Computed values

TiH [I-4m2] by PBEsol => density 4.28 g/cm³, states at Fermi level 0.80 per eV per atom
tetragonal PtPd2FeMn [I4_1/amd] by r2SCAN => density 11.94 g/cm³, cohesive energy 4.71 eV/atom, states at Fermi level 0.571 per eV per atom
monoclinic V2CrO7 [C2] by r2SCAN => density 3.48 g/cm³, energy above competing phases 59 meV/atom, cohesive energy 5.61 eV/atom, states at Fermi level 0.07 per eV per atom
La3Ir7B2 [R-3m] by PBE => density 14.68 g/cm³, energy above competing phases 25 meV/atom, cohesive energy 7.05 eV/atom, states at Fermi level 0.87 per eV per atom
tetragonal GaTlF4 [I4/mcm] by r2SCAN => density 6.59 g/cm³, energy above competing phases 9 meV/atom, cohesive energy 4.03 eV/atom
rhombohedral Be3Fe [R-3m] by r2SCAN => density 4.02 g/cm³, cohesive energy 4.14 eV/atom, states at Fermi level 0.185 per eV per atom
tetragonal Ag2SrAs2 [I4/mmm] by r2SCAN => density 6.77 g/cm³, energy above competing phases 41 meV/atom, cohesive energy 3.18 eV/atom, states at Fermi level 0.36 per eV per atom
tetragonal rubidium tellurate [I4/mmm] by r2SCAN => density 5.33 g/cm³, energy above competing phases 29 meV/atom, cohesive energy 3.65 eV/atom
cubic LuNaRb2F6 [Fm-3m] by r2SCAN => density 4.76 g/cm³, energy above competing phases -13 meV/atom, cohesive energy 4.77 eV/atom
orthorhombic thallium lead iodide [Cmcm] by PBE => density 6.03 g/cm³, energy above competing phases 11 meV/atom, cohesive energy 2.44 eV/atom; vs measured: density = 6.6 g/cm³ (measured density)
ganomalite (MnPb9Ca5Si9O33) by r2SCAN => density 5.67 g/cm³, energy above competing phases 1 meV/atom, cohesive energy 5.64 eV/atom; vs measured: density = 5.74 g/cm³ (ganomalite, measured specific gravity)
K2Pt3S4 [Fddd] by PBEsol => density 6.27 g/cm³
HI [C2/c] by r2SCAN+D4 => density 3.63 g/cm³; vs measured: HI (phase not stated): density = 3.58 g/cm³ (corrected to 0 K)
monoclinic V2TlO5 [Cc] by r2SCAN => density 4.91 g/cm³, energy above competing phases 37 meV/atom, cohesive energy 5.48 eV/atom
orthorhombic MnCuI3 [C222_1] by r2SCAN+rVV10 => density 5.02 g/cm³, cohesive energy 2.91 eV/atom
hexagonal MnCo2CaO6 [P-6c2] by r2SCAN => density 4.55 g/cm³, energy above competing phases 10 meV/atom, cohesive energy 5.18 eV/atom